DFT results

Task: estimate the DD-PBE0 on HSE06 geometries result for Mn on Ga's site next to interstitial F in wurtzite GaN [P63mc] (charge -1, spin 2, about Cs symmetry, nucleus: Ga with 4 N at 1.89 to 1.96 Å, 3.22 Å from the atom with the most spin, mean of 2 alike) (remark: the isotropic part lacks core polarization).
Answer: gallium-69 contact hyperfine constant 9.98 MHz and dipolar hyperfine coupling T(⁶⁹Ga) (A∥ = A$_{iso}$ + 2T) 0.69 MHz